[HSE06] RbBS2, (11-20)-cut slab, about 8 Å thick, with cesium in place of the outermost rubidium: ionization potential = 4.50 eV
[PBEsol] VFeSb (vanadium iron antimonide) in P63/mmc, No. 194, (11-20) face, 4.3-Å-thick slab (remark: doubtful): net magnetic moment = 0.39 μB per atom